Computed values

formula, space group, case, method, remark, result
gaseous W(CO)5(NCMe)⁺, -, cation of: (acetonitrile)pentacarbonyltungsten, ωB97M-V//ωB97X-D3(BJ), -, ground-state spin multiplicity 2
H-terminated Si(111) (one H per surface Si atom), -, "band of the antisymmetric Hf-N stretch of N bonded to two C and Hf (mixed with the rock of CH3 bonded to C; skeletal bend at N bonded to two C and Hf; one mode per cell) at the reacting site after the step Si-H* + Hf(NEtMe)4 → Si-Hf(NEtMe)3* + HNEtMe, in-plane cell area of 1.2 nm²", rev-vdW-DF2, not checked against measurements; the product may have lower forms, "infrared intensity (per cell, field normal to the surface) 0.0 km/mol"
MgF2(110), -, "reaction MgBr* + F* + HBr(g) → MgBr2* + HF(g) at a top Mg atom (originally bonded to 5 F), 1.58 nm² cell", rev-vdW-DF2//r²SCAN+rVV10, not checked against measurements; a state may be metastable, reaction energy of the ligand's uptake 0.42 eV
gas-phase reaction BMe2F → BMeF + Me, -, -, a collision-limit estimate on CCSD(T)//PBE0-D3(BJ), not checked against measurements, log10 of an upper bound on the high-pressure rate constant in s⁻¹ (200 °C) -29.7; log10 of an upper bound on the high-pressure rate constant in s⁻¹ (300 °C) -21.3; log10 of an upper bound on the high-pressure rate constant in s⁻¹ (400 °C) -15.3
rhodium (Rh), Fm-3m, "(553)-oriented surface, vicinal to (111), no surface reconstruction", RPBE on rescaled PBEsol geometries, not checked against measurements, surface energy 2.00 J/m²
a-InGaO (In:Ga = 3:1), -, "In atom (neighbours O at 2.07, 2.07, 2.12, 2.18 and 2.34 Å; nearest metal In at 3.08 Å; 3.35 Å from the defect) at interstitial H (charge +1; as a hydroxyl; nearest metals Ga at 2.3 Å, In at 2.6 Å, In at 2.8 Å, In at 3.0 Å and In at 3.0 Å)", r²SCAN, "not checked against measurements; a learned potential made the glass; without the cell's charged background, about 0.2 eV higher per unit of positive charge; with the core hole its sign may differ", initial-state In 1s binding-energy shift (relative to its element's mean in the defect-free film) 0.20 eV; initial-state In 1s binding-energy shift (relative to the same atom without the defect) 0.25 eV
polar orthorhombic (Pca21) HfO2 with Be on 3.12% of the cation sites and compensating vacancies on 1.56% of the O sites, -, "(111) thin film under +2% epitaxial strain, equal biaxial, one Hf31BeO63 SQS supercell, single-domain, Cartesian 1 along the longest lattice vector of the polar cell, 3 along +P with fluorite as the zero of polarization", LDA, not checked against measurements, elastic constant C44 83 GPa; elastic constant C55 64 GPa; elastic constant C66 106 GPa
amorphous SiO2 with 4.1×10¹⁴ OH/cm², -, "reaction [C2H3O2]* + Ru(PhEt)(Et-chd) → [C2H3O2]Ru(PhEt)* + Et-chd (Ru(PhEt)(Et-chd) = (1-ethyl-1,4-cyclohexadiene)(ethylbenzene)ruthenium) at a full inhibitor layer of acetic acid (bound by AcOH + OH* → C2H3O2* + H2O; 3.4 per nm²), A = 1.45 nm² per cell", rev-vdW-DF2//r²SCAN+rVV10, not checked against measurements; one patch of a glass that a learned potential made; the slab has a lower form, reaction energy (from the separated reactants to the separated products) 2.24 eV
the reaction SiFI3* → SiFI2* + I* on Ni/Si-terminated NiSi(111), -, -, harmonic transition-state theory on RPBE//rev-vdW-DF2, "the reactant is unbound in this method, so this means little", log10 of the forward rate constant in s⁻¹ (200 °C) 10.2; log10 of the forward rate constant in s⁻¹ (300 °C) 10.7; log10 of the forward rate constant in s⁻¹ (400 °C) 11.0
*CH2C(C)O → *CHC(C)O + *H over Mo(110), -, -, harmonic transition-state theory on rev-vdW-DF2, this method missed its lab check on barriers, "log10 of the forward rate constant in s⁻¹ (200 °C) 4.0; log10 of the forward rate constant in s⁻¹ (300 °C) 5.5; log10 of the forward rate constant in s⁻¹ (400 °C) 6.7; log10 of the backward rate constant in s⁻¹ (300 °C, per site at unit coverages) 4.9"
AlFI2* → AlI2* + F* on Al/Ni-terminated NiAl(110), -, -, RPBE//rev-vdW-DF2, a bond is so stretched that an adsorbate may be little more than its pieces, activation barrier from the adsorbed reactant 0.66 eV
hexagonal La2O3, P-3m1, "vacancy of O, on the O site with 4 La neighbours at a mean 2.39 Å, net spin 0 μB at charge +2 and 1 μB at charge +1, in a metastable form at charge +1", HISS, this method missed its lab check, transition level above valence band (+2/+1) 4.31 eV; transition level below conduction band (+2/+1) 1.58 eV
"h-BN-like Al0.67Sc0.33N with 12.5% Gd substitution on the cation sublattice, layers constrained to be planar", -, "σ = 0, single SQS configuration, Al26Sc16Gd6N48", r²SCAN+rVV10, -, effective coordination number of Al 4.2; mean bond length of Al 1.980 Å; effective coordination number of Sc 4.8; mean bond length of Sc 2.134 Å; effective coordination number of Gd 4.9; mean bond length of Gd 2.274 Å
wurtzite Al0.75Sc0.25N with 2.08% Ca and 2.08% Si on the cation sublattice, -, "σ = 0, single SQS configuration, Al34Sc12SiCaN48", r²SCAN, -, longitudinal sound speed along c at open circuit 9.37 km/s
wurtzite AlN with 8.33% Zn and 8.33% Zr on the cation sublattice, -, "(0001) film, -2% epitaxial strain, one Al40Zn4Zr4N48 SQS supercell", r²SCAN+rVV10, this method missed its lab check, optical permittivity perpendicular to c 4.68; optical permittivity along c 4.99
organosilicate glass (SiCOH) with one methyl group to three Si (modelled as Si30C10O55H30), -, "reaction Si-CH3 + H2O → Si-OH + CH4 of one molecule with one Si-CH3 bond, at one 1.83 Å bond picked as typical, with the attacked Si bonded to O at 1.61, O at 1.62, O at 1.64 and C at 1.83 Å, and the leaving C to 3 H and 1 Si at angles of 110°, 111° and 112° to the bond", r²SCAN+rVV10, the glass is a bond-switching model, "zero-point correction to the energy of the molecule beside the bond before it reacts (relative to the free gas and the empty glass) 0.09 eV; zero-point correction to the transition-state energy (relative to the free gas and the empty glass) -0.04 eV; zero-point correction to the reaction energy (from the free gas and the empty glass, with the by-product removed to the gas) 0.02 eV"
the gas-phase dissociative ionization e⁻ + toluene → CH2Ph + H⁺ + 2 e⁻, -, -, r²SCAN-D4//ωB97X-D3(BJ), -, thermochemical threshold energy at 0 K 17.18 eV
acid hydrolysis of the Nb–O bond in the Nb2O5 cluster model NbO(OH)2-ONbO(OH)2 by aqueous H3O⁺, -, hydrolysis in 1 M etchant with 3 extra explicit solvent waters, PBE0-D3(BJ)/SMD//B3LYP-D4, "this method missed its lab check; the change with temperature is unreliable; rough, as its top isn't a saddle; the metal has fewer neighbors than in many solids, so may react far more easily than its film; the metal may hold too few waters; ωB97M-V's barriers on metals are below measured ones; forms with a further bridge, which can be much lower, were left out", "log10 of the Eyring rate per bond in s⁻¹ (80 °C, 1 mol/L of etchant) 5.4; log10 of the Eyring rate per bond in s⁻¹ (160 °C, 1 mol/L of etchant) 4.5"
the reaction COOH* → CO* + OH* on Si-terminated C49-TiSi2(021) (axes a < c < b), -, -, harmonic transition-state theory on rev-vdW-DF2, this method missed its lab check on barriers, "log10 of the forward rate constant in s⁻¹ (200 °C) 5.3; log10 of the forward rate constant in s⁻¹ (300 °C) 6.9; log10 of the forward rate constant in s⁻¹ (400 °C) 8.0; log10 of the backward rate constant in s⁻¹ (300 °C, per site at unit coverages) -1.1"
HfCo2Si2, I4/mmm, -, GGA-PBEsol, not checked against measurements, Fermi surface area summed over both spins 25.1 Å⁻²; mean Fermi velocity 4.96 ×10⁵ m/s; density of states at the Fermi level 0.455 states/(eV atom)
RhTe2, Pa-3, r2SCAN structure, HSE06 + Boltzmann transport with a constant mean free path, not checked against measurements, "transverse orbital magnetoresistance Δρ/ρ (averaged over three axes, with field times mean free path at 100 T nm) 1.2 %; transverse orbital magnetoresistance Δρ/ρ (averaged over three axes, with field times mean free path at 1000 T nm) 40 %; longitudinal orbital magnetoresistance Δρ/ρ (averaged over three axes, with field times mean free path at 100 T nm) 0.69 %; longitudinal orbital magnetoresistance Δρ/ρ (averaged over three axes, with field times mean free path at 1000 T nm) 24 %"
Al(C2H5)I2* -> Al(C2H5)I* + I* on γ-TiAl(110) with Al termination, -, -, optB88-vdW//rev-vdW-DF2, the same calculation in rev-vdW-DF2 missed its lab check, activation barrier from the adsorbed reactant 0.03 eV; energy of the transition state relative to the gas-phase reactant -1.94 eV
Si substituting for Ru at the Σ3 (111)[1-10] symmetric tilt grain boundary in RuAl with the CsCl structure, -, "Ru substitutional site, 2.6 Å off the boundary plane, 1 solute/0.62 nm²", r²SCAN, not checked against measurements, segregation energy from a substitutional site in bulk RuAl (negative if bound) 0.18 eV
"hydroxylated α-Al2O3 substrate, (0001) face, bridging OH site density 15.3 nm⁻²", -, "reaction O-H* + O-SiH3* → (O)2SiH2* + H2 (later ligand exchange; following O-H* + SiH3(NiPr2) → O-SiH3* + HNiPr2; the grafted Si is bonded to one O of the surface), A = 1.37 nm² per surface cell", r²SCAN+rVV10, -, H-H distance at the transition state (a bond that the reaction forms) 1.05 Å; Si-O distance at the transition state (a bond that the reaction forms) 1.88 Å; O-H distance at the transition state (a bond that the reaction breaks) 1.21 Å; Si-H distance at the transition state (a bond that the reaction breaks) 1.73 Å; lower bound on the transition state's imaginary frequency 1268 cm-1
additional tungsten atom in the amorphous TaC matrix, -, "inserted into the largest voids, then relaxed, average over sites", RPBE on r²SCAN geometries, the same calculation in r2SCAN missed its lab check; a learned potential made the glass; a lower path may be missing; the glass settled further at some sites; single hops understate the barrier to diffusion, barrier of the easiest single hop 1.99 eV; solution energy at the easiest hop's saddle (against bulk W) 1.81 eV
"monoclinic ZrO2(-111), hydroxylated (4.5 bridging OH per nm²)", -, "reaction O-H* + Hf(NMe2)4 → O-Hf(NMe2)3* + HNMe2 (Hf(NMe2)4 = tetrakis(dimethylamido)hafnium) at a full inhibitor layer of trimethoxy(propyl)silane (bound by Si(nPr)(OMe)3 + H* → SiC5H13O2* + CH4O; 2.3 per nm²), 10 Pa gas pressure, 1.33 nm² cell", transition-state theory on optB88-vdW//r²SCAN+rVV10, "not checked against measurements; from a constrained structure, not a true saddle; with estimated vibrations", Arrhenius activation energy of the reaction from the adsorbed state (250 °C) 3.87 eV; log10 of the rate constant of the reaction from the adsorbed state in s⁻¹ (250 °C) -30.2; log10 of the reaction probability per collision (250 °C) -42.7
the aqueous cleavage of the Ti-N bond of Ti(NH2)3-NHTi(NH2)3 (a cluster model of a nitrogen-rich nitride of Ti) by HF with H3O⁺, -, "3 further explicit waters, etchant at 1 mol/L, its parts already together, a path on which the metal first binds the new group", r²SCAN-D4/SMD//B3LYP-D4, "this method missed its lab check; the vibrations don't confirm a saddle; a lower path may exist; the metal has fewer neighbors than in many solids, so may react far more easily than its film; the metal may hold too few waters; ωB97M-V's barriers on metals are below measured ones; forms with a further bridge, which can be much lower, were left out", "Gibbs energy barrier at 25 °C (largest rise from the reactants or any minimum reached first) 117.9 kJ/mol; log10 of the Eyring rate per bond in s⁻¹ (25 °C, 1 mol/L of preassociated etchant) -7.9"
amorphous HfO2 with 6.7×10¹⁴ OH/cm², -, "reaction O-H* + HfCp2Cl2 → O-Hf(C5H5)Cl2* + CpH (HfCp2Cl2 = dichlorobis(cyclopentadienyl)hafnium) at a full inhibitor layer of butanethiol (bound by BuSH + OH* → C4H9S* + H2O; 3.3 per nm²), 10 Pa gas pressure, 1.19 nm² cell", transition-state theory on optB88-vdW//r²SCAN+rVV10, "not checked against measurements; a surface atom is drawn up, over an unknown barrier; from a constrained structure, not a true saddle; one patch of a glass that a learned potential made; with estimated vibrations", log10 of the rate constant of the reaction from the adsorbed state in s⁻¹ (250 °C) -9.2
bare Cu(111), -, "reaction HfCl4 → HfCl3* + Cl*, 0.88 nm² cell", rev-vdW-DF2//r²SCAN+rVV10, r2SCAN+rVV10 missed its lab check on barriers, activation barrier (from the adsorbed state) 0.08 eV; transition-state energy (relative to the separated reactants) -0.64 eV
reaction HCl* → Cl* + H* on Al-terminated θ-CuAl2(001) precovered with 5.5 Cl per nm², -, in-plane cell area 1.46 nm², rev-vdW-DF2, this method missed its lab check on clean surfaces' barriers; an adsorbed state may be short-lived, activation barrier from the adsorbed reactant 0.36 eV
180° ferroelectric domain wall lying in the (10-10) plane of wurtzite ZnO, -, "IDB* model of the zigzag inversion domain boundary, ε_11 = ε_22 = +1% (3 = polar axis)", HSE06 on r²SCAN+rVV10 geometries, not checked against measurements, wall energy 136.3 mJ/m²; barrier for the whole wall to move one step 201.8 mJ/m²
zincblende Si0.5Ge0.5, F-43m, "vanadium in an interstitial position, ordered compound, not a random alloy, M_tot(q = +2) = 3 μB, M_tot(q = +1) = 4 μB", r²SCAN, such values missed their lab check, emission width at 0 K (electron capture at charge +2) 0.04 eV; emission width at 0 K (hole capture at charge +1) 0.04 eV